Calculated properties

crystal, symmetry, case, theory, result
InAs (indium arsenide), -, "film with its surfaces parallel to the (110) planes, about 9 Å thick, with phosphorus in place of the outermost arsenic", PBE+D3(BJ), electron affinity 4.17 eV
AgHgLi₆, "P4/mmm, No. 123", -, PBE+D3, density of states within about 0.4 eV of the Fermi level 0.416 states/eV per atom